Crystal & System & Method & Remark & Result \\
\hline
gaseous GaMe(OEt) & name: ethoxo(methyl)gallium & binary-encounter-Bethe (BEB) theory on Hartree-Fock orbitals with an ωB97M-V threshold & this method missed its lab check & maximum total electron ionization cross section σ$_{max}$ 12.9 Å² \\
4H-SiC & hydrogen–titanium complex (H$_{\mathrm{i}}$–Ti$_{\mathrm{Si}}$), on the quasi-cubic site of Si, net spin 0 μB at charge +1 and 1 μB at charge 0 & HSE06 & one charge is never the lowest (negative U); such energies were too low in their lab check & vertical luminescence energy for conduction-band electron capture, initial defect charge +1 0.41 eV; E$_{opt}$ (vertical), electron photoionization to the conduction band from charge 0 1.71 eV; vertical emission energy for recombination of a valence band hole with the defect in charge state 0 1.43 eV; vertical optical transition energy for hole ionization at q = +1 2.73 eV \\
In_i near the a-HfO$_{2}$/a-In$_{3}$GaZn$_{2}$O$_{8}$ interface & 1.0 Å into the amorphous HfO2 from interface 1, bonded to 4 O at charge +3, bonded to 1 In + 3 O at charge +1 & HSE06 & one site in one model; this method missed its lab check & Fermi contact coupling of 115In at the atom carrying the most spin, charge state +2 4915.1 MHz \\
a-GaZnO (Ga:Zn = 1:5) & O atom (bonded to 4 Zn; 3.28 Å from the defect) at an O vacancy (charge +2; the missing O was bonded to 1 Ga and 3 Zn; nearest metals Ga at 2.0 Å, Zn at 2.1 Å, Zn at 2.6 Å, Zn at 2.7 Å and Ga at 3.2 Å) & LAK on r²SCAN geometries & such values missed their lab check; a learned potential made the glass & nuclear quadrupole coupling constant C_Q of ¹⁷O -2.03 MHz \\
tetragonal (P42/nmc) Hf0.25Zr0.75O2 with Ga on 6.25% of the cation sites and compensating vacancies on 1.56% of the O sites & stress-free, one quasi-random Zr23Hf7Ga2O63 cell & LDA & the same calculation in r2SCAN+rVV10 missed its lab check & ε$_{r}$^S (static, mean) 38.1; lowest principal static dielectric constant at constant strain 20.7; intermediate principal static dielectric constant at constant strain 44.5; largest principal static dielectric constant at fixed strain 49.2 \\
amorphous In-Ga-Zn oxide (In:Ga:Zn = 4:1:1) & O atom (bonded to 2 In and 1 Ga; 3.76 Å from the defect) at interstitial H (charge +1; as a hydroxyl; nearest metals Ga at 2.7 Å, In at 2.7 Å, In at 2.8 Å, In at 2.9 Å and In at 3.0 Å) & r2SCAN & such values missed their lab check; a learned potential made the glass; includes a lasting rearrangement of the glass & nuclear quadrupole coupling constant C_Q of ¹⁷O 3.82 MHz; asymmetry η$_{Q}$ of the quadrupole coupling tensor 0.52 \\
gaseous BH2(NH2) & name: aminoborane & G0W0@ωB97X-D3(BJ)//ωB97X-D3(BJ) & - & binding energy of occupied level 1, counted from the highest, with levels of like energy grouped 11.5 eV; binding energy of occupied level 2, counted from the highest, with levels of like energy grouped 12.2 eV; binding energy of occupied level 3, counted from the highest, with levels of like energy grouped 14.3 eV; binding energy of occupied level 4, counted from the highest, with levels of like energy grouped 17.8 eV; binding energy of occupied level 5, counted from the highest, with levels of like energy grouped 18.2 eV \\
adsorbed AlH(CH$_{3}$) on the Al/Ni-terminated (110) surface of NiAl at a cyclopentadienyl precoverage of 3.7 nm⁻² & 1.64 nm² cell & r²SCAN+rVV10//rev-vdW-DF2 & the same calculation in rev-vdW-DF2 missed its lab check on clean surfaces & E$_{f}$ relative to Al(s) and CH$_{4}$(g) -0.01 eV \\
acid ionization [Ta(C$_{3}$H$_{2}$O$_{4}$)(C$_{3}$H$_{3}$O$_{4}$)(OH)$_{2}$(H$_{2}$O)](aq) ⇌ H⁺(aq) + [Ta(C$_{3}$H$_{2}$O$_{4}$)(C$_{3}$H$_{3}$O$_{4}$)(OH)$_{3}$]⁻(aq) & ligand, in any protonation state: malonate & LC-ωPBE-D3(BJ)/SMD//B3LYP-D4 with no outer waters and a literature proton hydration energy & the same calculation in ωB97M-V/SMD missed its lab check; the method's mean absolute error on like measurements is 4.1 log units & negative base-10 logarithm of the acid dissociation constant at 25 °C -4.1 \\
GaN(0001) terminated by NH$_{2}$ on 75 % and NH$_{3}$ on 25 % of the top-layer Ga atoms & recoil ejection of NH3 from the surface, kick along the outward normal to the group NH3 as a whole, which has 1 N-Ga bond to the surface and whose N lies 0.55 Å below the highest atom, 1.05 nm² cell at 0 K, one trajectory after a recoil of 2.521 eV & r²SCAN molecular dynamics & may be off, as the trajectory didn't conserve energy well & maximum substrate atom displacement at the moment of NH$_{3}$ escape 0.77 Å \\
(111)-oriented copper with 9.1 × 10¹⁴ hydrogen atoms/cm² added to its bare surface & recoil ejection of CuH from the surface, kick along the outward normal to the group CuH as a whole with ligands that it shared with its neighbours, which has 9 Cu-Cu, 1 Cu-H and 2 H-Cu bonds to the surface and whose Cu lies 0.93 Å below the highest atom, 0.66 nm² cell at 0 K, one trajectory after a recoil of 5.359 eV, the departing fragment being the kicked atoms with any ligands that hung on them, less any that have broken away & r²SCAN molecular dynamics & - & restoring force acting on the outgoing fragment, t = 136.15 fs 0.81 eV/Å; restoring force acting on the outgoing fragment, t = 188.49 fs 0.27 eV/Å \\
clean platinum (111) surface & ordered monolayer of the phosphonic acid C12H27O3P (R-PO(OH)2 → RPO3H* + ½ H2, R = dodecyl), 3.75 molecules per nm², 1 per cell & BEEF-vdW on rev-vdW-DF2 geometries & this kind of calculation missed its lab check; such changes were mostly too negative & WF shift vs. uncoated substrate -1.62 eV \\